First-principles data

We ran LDA on the (101̄0) surface of Sc₈Te (No. 189) (7.2 Å film) (remark: doubtful: it includes the strain energy of another functional's geometry) and found that its γ_surf is 1.6 J/m2.
We ran r2SCAN on NdRh2P2 (P4/nmm) and found that its enthalpy of formation is -1.2 eV atom⁻¹.
When a tin-on-palladium substitution in Cr₃PdN (No. 166) (1 in 7) is calculated with PBEsol+DMFT (remark: not the ground state), the long-time d-shell moment in the paramagnet (maximum over sites) is 0.913 Bohr magnetons and the largest instantaneous d-shell magnetic moment is 2.265 Bohr magnetons.
We ran r2SCAN on the (100) surface of AgCd₂AlO₄ (No. 121) (10.1 Å film) and found that its γ_surf is 1.3 J/m2.
When BaRu2BP (I4mm) is calculated with N12, the average DOS within approximately ±0.4 eV of the Fermi level is 0.332 states/eV per atom.
We ran PBEsol on MgLaRu (No. 189) and found that its single-crystal elastic constant C33 is 117.2 GPa, its single-crystal elastic constant C44 is 44.06 GPa, its VRH Poisson's ratio is 0.369, its longitudinal sound velocity v_l (polycrystalline) is 3.937 km s⁻¹, its S-wave velocity of the polycrystalline material is 1.795 km s⁻¹ and its θ_D from the mean sound velocity is 217.4 K.
We ran PBEsol on a zirconium-on-niobium substitution (site 3 of 3) in Nb₅Ru₆Pt (No. 12) (1 in 10) and found that its average DOS within approximately ±0.4 eV of the Fermi level is 0.719 states/eV per atom.
We ran HSE06 on Ni2CuIn2 (P-3m1) and found that its average DOS within approximately ±0.2 eV of the Fermi level is 0.417 states/eV per atom.
When a phosphorus-on-selenium substitution (next to 1 Ge, 3 Li and 2 Zr) in Li₂GeZrSe₄ (No. 10) (1 in 16) is calculated with r2SCAN, the computed occupied-unoccupied gap is 0.000 eV.
We ran HISS on a free-standing 2D crystal of ordered InSe₀.₅S₀.₅ (No. 186) (4 layers) and found that its CBM depth below vacuum is 4.3 eV.
When the (110) surface of lanthanum yttrium sulfide (LaYS₃) (No. 11) (10.6 Å film) is calculated with HSE06, the IP is 6.5 eV.
When Ta₃V₃Rh₂ (No. 155) is calculated with optB88-vdW, the average DOS within approximately ±0.2 eV of the Fermi level is 0.768 states/eV per atom.
When a (100) film of MoB (about 8 Å thick) is calculated with vdW-DF3-opt2, the computed band-gap energy is 0.0 eV.
When ScNiCu (No. 107) is calculated with PBEsol, the V/N is 14 A^3/atom.
When a molybdenum-on-hafnium substitution in Hf₂NiAl₃ (No. 194) (1 in 12) is calculated with PBEsol, the average DOS within approximately ±0.4 eV of the Fermi level is 0.777 states/eV per atom.
When La₃Ag₅Zn₆ (No. 12) is calculated with r2SCAN+D3(BJ)-ATM, the average DOS within approximately ±0.4 eV of the Fermi level is 0.551 states/eV per atom.
When the (010) surface of silver permanganate (AgMnO₄) (No. 14) (8.3 Å film) is calculated with r2SCAN+rVV10, the IP is 6.7 eV.
When Hf6CoZn2 (P-62m) is calculated with BLYP (remark: doubtful: it includes the strain energy of another functional's geometry), the enthalpy of formation is -0.2 eV atom⁻¹.
When a tellurium-on-antimony substitution in Ga₄SnSb₂Se (No. 121) (1 in 8) is calculated with r2SCAN (remark: doubtful), the energy of substitution is 0.2 eV.
We ran r2SCAN on the (010) surface of Sn2Si5C (Cm) (5.8 Å film) and found that its workfunction is 4.8 eV.
When the (110) surface of ZrAgZn₂ (No. 225) (9.0 Å film) is calculated with r2SCAN+SOC, the workfunction is 4.3 eV.
We ran HSE06 on an iridium-on-niobium substitution in wolframite-type indium niobate (1 in 4) and found that its energy of substitution is 8.4 eV.
We ran LDA on Sc₅TiAs₆ (No. 12) and found that its average DOS within approximately ±0.4 eV of the Fermi level is 0.321 states/eV per atom.
We ran vdW-DF-C09 on Sc2PTe2 (R-3m) and found that its average DOS within approximately ±0.2 eV of the Fermi level is 0.500 states/eV per atom.